Computed values

amorphous Ga-Zn oxide (Ga:Zn = 2:1), Zn atom (bonded to 4 O; 3.68 Å from the defect) at an O vacancy holding one H (charge +1; as H on metal; the missing O was bonded to 3 Ga; nearest metals Ga at 1.6 Å, Ga at 2.2 Å, Ga at 2.7 Å, Zn at 3.2 Å and Ga at 3.5 Å) by r2SCAN (remark: not checked against measurements; a learned potential made the glass; without the cell's charged background, about 0.2 eV higher per unit of positive charge; with the core hole its sign may differ) → initial-state Zn 1s core-level binding energy shift relative to the Zn average in the defect-free film -0.48 eV, initial-state ΔBE(Zn 1s) vs. the same atom without the defect -0.27 eV
indium gallium oxide (amorphous, 1 In per 2 Ga), O atom (bonded to 3 Ga; 3.95 Å from the defect) at interstitial H (charge -1; as H on metal; nearest metals In at 1.8 Å, Ga at 1.9 Å, Ga at 2.6 Å, In at 2.7 Å and Ga at 3.2 Å) by LAK on r²SCAN geometries (remark: such values missed their lab check; a learned potential made the glass; usually not the lowest form at this charge) → oxygen-17 quadrupolar coupling C_Q 5.79 MHz
amorphous In-Ga-Zn-O (In:Ga:Zn = 1:1:2), O atom (bonded to 2 Ga and 1 Zn at 1.82 to 1.98 Å), pristine, quenched model 8 by HSE06 on r²SCAN geometries (remark: such values missed their lab check; a learned potential made the glass) → oxygen-17 quadrupolar coupling C_Q 6.04 MHz
gas-phase formation of TaCl2F3 and HF from TaClF4 and HCl by protonolysis by transition-state theory with Eckart tunneling on PBE0-D3(BJ)//ωB97X-D3(BJ) (remark: the same calculation in ωB97M-V missed its lab check on rates) → log10(k∞/cm³ molecule⁻¹ s⁻¹) at 100 °C -16.1, log10(k∞/cm³ molecule⁻¹ s⁻¹) at 200 °C -15.5, log10(k∞/cm³ molecule⁻¹ s⁻¹) at 300 °C -15.1, log10(k∞/cm³ molecule⁻¹ s⁻¹) at 400 °C -14.8
GaAlSb2 (P-4m2), Sn on Sb's site, an ordered alloy by r²SCAN+rVV10 with HSE06 band edges (remark: spin-orbit coupling matters here, and is left out; may be too deep; only probably shallow; this method missed its lab check) → E(0/-1) - E_VBM 0.04 eV, E_CBM - E(0/-1) 1.06 eV
amorphous In-Ga-Zn-O (In:Ga:Zn = 3:1:2), O atom (neighbours Ga at 1.98 Å (which has 4 O), Zn at 2.11 Å (4 O), In at 2.12 Å (5 O), Ga at 2.22 Å (5 O); 2.39 Å from the defect) at an O vacancy (charge 0; the missing O was bonded to 3 In and 1 Ga; nearest metals In at 1.5 Å, Ga at 1.8 Å, In at 2.3 Å, In at 2.4 Å and Zn at 3.0 Å) by HSE06 ΔSCF on r²SCAN geometries (remark: not checked against measurements; a learned potential made the glass; it may ionize in a larger cell) → O 1s chemical shift in binding energy, referenced to the average of all O sites in the defect-free film -0.02 eV
bare (101)-oriented anatase TiO2 substrate, ordered monolayer of the carboxylic acid C7H5F9O2 (R-COOH → RCOO* + H*, R = 1H,1H,2H,2H-perfluorohexyl, H* on a surface anion) by BEEF-vdW on rev-vdW-DF2 geometries (remark: not checked against measurements; a small difference, which magnifies errors) → differential reaction energy per molecule from 2.07 to 2.58 molecules/nm² (negative = favorable) -1.7 eV, differential reaction energy per molecule from 2.58 to 3.45 molecules/nm² (negative = favorable) -1.1 eV
otherwise H-covered Ge(001)-2×1, reaction SiH3Cl(g) → SiH3* + Cl* (dissociative adsorption; SiH3 goes to the Ge atom and Cl to the Sn atom) at neighbouring atoms of two dimers in one row (bare Ge and bare Sn), 2.56 nm² cell by transition-state theory on RPBE//r²SCAN+rVV10 (remark: r2SCAN+rVV10 missed its lab check on barriers) → log₁₀ of the rate of crossing the barrier from the gas, per free site, in s⁻¹, at p = 1 Torr and T = 300 °C -6.0, log₁₀ of the rate of crossing the barrier from the gas, per free site, in s⁻¹, at p = 1 Torr and T = 400 °C -4.8, log₁₀ of the rate of crossing the barrier from the gas, per free site, in s⁻¹, at p = 1 Torr and T = 500 °C -3.9
cubic GaP, (Zn(Ga)–V(P)) defect complex, minimum-energy configuration at every charge state by r2SCAN (remark: not checked against measurements) → lowest eigenvalue of the elastic dipole tensor in charge state -1, with the Fermi level at the VBM (positive for lattice expansion) -14.3 eV, middle principal elastic dipole moment at charge -1, Fermi level at VBM (sign convention: positive expands the crystal) -5.1 eV, highest principal component of the elastic dipole tensor, P_max (charge state -1, Fermi level at the valence band maximum, positive for expansion of the host) -2.0 eV
alpha-Al2O3, (C(O)–H(i)) defect complex, μ_tot(q = +2) = 1 μB, μ_tot(q = +1) = 0 μB, q = +2 in a metastable atomic configuration by HSE06 (remark: one charge is never the lowest (negative U); such energies were too low in their lab check) → classical (Franck-Condon) emission energy for radiative electron capture at charge +2 4.21 eV, vertical photoionization energy for electron emission from charge state +1 7.90 eV, vertical optical emission energy, defect to valence band, charge +1 before capture 0.22 eV, vertical absorption energy for exciting a valence band electron to the defect at charge +2 3.90 eV
gas-phase dissociative electron attachment e⁻ + TeMe(OtBu) → TeMe⁻ + OtBu by r²SCAN-D4//ωB97X-D3(BJ) (remark: not checked against measurements) → thermochemical threshold Eth(0 K) 0.42 eV
Ce-substituted wurtzite ZnO (cation-site fraction 2.08%) with compensating cation vacancies (cation-site fraction 2.08%), fully relaxed Zn46CeO48 supercell, one special quasi-random structure by HSE06 (remark: this method missed its lab check) → calculated band-gap energy (counting any defect levels) 2.51 eV
bond-breaking step that turns adsorbed CH3NCH into adsorbed CH3NC plus hydrogen adatom on Al/Ru-terminated RuAl(110) by optB88-vdW//rev-vdW-DF2 (remark: not checked against measurements) → surface reaction energy ΔE, each adsorbate in its own cell 0.00 eV
gaseous GeClI3, name: chlorotriiodogermane by binary-encounter-Bethe (BEB) theory on Hartree-Fock orbitals with an ωB97M-V threshold (remark: this method missed its lab check) → maximum of the total ionization cross section σ_ion(E) for electron collisions 20.7 Å²
heavily doped BAs (F-43m) with 1.56% substitution of As by C ([C] = 5.7×10²⁰ cm⁻³), periodically repeated neutral dopants, lattice constants fixed at the undoped r2SCAN values, no SOC by TASK on r²SCAN geometries (remark: not checked against measurements) → EV(doped) − EV(undoped) with the host cores aligned 0.038 eV, VBM spectral weight 99 %, carbon character of the valence band edge 1.1 %, CBM shift upon doping, with host-core alignment 0.034 eV, conduction-band-edge spectral weight after doping 99 %, projection of the CBM state onto C 0.1 %
SeOF2 crystal, molecular crystal, space group Pca21, 4 formula units per primitive cell by r²SCAN-D4//rev-vdW-DF2 (remark: the same calculation in rev-vdW-DF2 missed its lab check on differences between like compounds; melting and decomposition are ignored; the crystal's bond lengths may be wrong, to judge by measurements) → log10 of the -50 °C saturation vapor pressure in Pa -1.3, log10 of the 0 °C saturation vapor pressure in Pa 1.6, log10 of the 25 °C saturation vapor pressure in Pa 2.7, log10 of the 50 °C saturation vapor pressure in Pa 3.6, temperature for a sublimation pressure of 1 Torr 285 K
reaction of H2O2 with Sn(OH)3(NHSnF3) in water to give SnF3(OOH) and Sn(OH)3(NH2), undissociated solutes at 1 mol L⁻¹ in pure water, no explicit solvent molecules by PBE0-D3(BJ)/SMD//B3LYP-D4 (remark: checked against only a few measurements) → ΔG_rxn at 25 °C 25.8 kJ/mol
V_O + N near the interface of m-HfO2(001) on amorphous SiO2, 1.5 Å inside the m-HfO2 layer, measured from interface 1 by HISS (remark: one site in one model; includes a wider rearrangement of the stack; not checked against measurements) → energy released on binding a free N atom, with the defect in charge state +1 both before and after 4.00 eV
pristine Pt(111), C atom (bonded to 3 H and Si; one of 3 alike) of intact adsorbed SiMe3(NMe2), θ = 0.94 nm⁻² by PBEsol ΔSCF on r²SCAN+rVV10 geometries (remark: its lab check passed, but had no case like this) → binding energy of the C 1s photoemission line (zero at the Fermi level, calibrated using one measured line) 283.60 eV
reaction Si2H6* → 2 SiH3* on Si-terminated tetragonal MoSi2(112) precovered with 8.1 Cl per nm², periodic surface cell of 1.24 square nanometres by r²SCAN+rVV10//rev-vdW-DF2 (remark: not checked against measurements; the surface itself rearranges; the layer rearranges into a higher form than its reference, and a lower one may exist; the layer has a lower arrangement that the search missed; may include a further rebuilding of the surface) → surface reaction energy ΔE, each adsorbate in its own cell 0.75 eV
an O vacancy in amorphous SnO2, 24 sampled sites that can trap electrons, Fermi level at the conduction band minimum by DD-PBE0 (remark: a learned potential made the glass; not checked against measurements) → proportion of sites with equilibrium charge state +2 71 %, proportion of sites with equilibrium charge state 0 29 %
bixbyite In2O3 (Ia-3), Mg on In's site next to a vacancy of In, on the In site with 6 O neighbours at a mean 2.18 Å and the In site with 6 O neighbours at a mean 2.19 Å, net spin 3 μB at charge +1 and 2 μB at charge 0 by HISS + one-dimensional multiphonon theory with HSE06 coupling (remark: the same atoms are lower as another defect; from an extrapolated curve; other routes probably dominate; such values missed their lab check badly, and real capture can be far faster) → direct multiphonon-emission cross section for conduction-band electron capture at 300 K, q = +1 2.5e-17 cm²
reaction cyclo[C(CHCH2)CHCHCHCH]* → cyclo[C(CCH2)CHCHCHCH]* + H* on Ru/Si-terminated CsCl-type RuSi(110) precovered with 14.4 Si per nm², periodic surface cell of 0.97 square nanometres by r²SCAN+rVV10//rev-vdW-DF2 (remark: not checked against measurements; the surface itself rearranges; the layer rearranges into a higher form than its reference, and a lower one may exist) → surface reaction energy ΔE, each adsorbate in its own cell 0.23 eV
cyclo[C(CH3)CH2CH2CHCH](ads) → MeCpH(ads) + H(ads) on rhodium(100), MeCpH: 1-methylcyclopentadiene by rev-vdW-DF2 → r(C···H) of the scissile bond in the transition structure 1.40 Å, ν_imag of the transition state (magnitude, slab frozen) 586 cm⁻¹, net adsorbate charge at the transition state from Bader analysis -0.12 e, zero-point energy contribution to the forward activation barrier -0.13 eV